Calculated properties

LiLaNCl [R3m]
functional: PBEsol
isotropic shear modulus μ (Hill approximation): 14.68 GPa
Young's modulus (Voigt–Reuss–Hill average): 39.96 GPa
elastic tensor component C11: 87.05 GPa
elastic tensor component C12: 46.60 GPa
elastic tensor component C13: 25.48 GPa

rhombohedral BiInF6 [#148]
functional: r²SCAN
hole conductivity effective mass (directional harmonic mean): 1.538 mₑ
isotropic shear modulus μ (Hill approximation): 13.36 GPa
Young's modulus (Voigt–Reuss–Hill average): 28.29 GPa
elastic tensor component C11: 22.57 GPa
elastic tensor component C12: -6.90 GPa

Ni3Sn-type Ni3In
functional: PBEsol+DMFT
highest long-lived on-site d-electron moment in the paramagnetic (PM) phase: 0.183 μ_B
max. instantaneous d moment: 1.003 μ_B
quasiparticle mass enhancement 1/Z: 1.869

tetragonal YTi2Rh3 [#123], on the lattice of YHf2Rh3
functional: r²SCAN
wavenumber of the lowest-lying optical phonon at the Brillouin zone centre (negative if imaginary): 50.77 cm^-1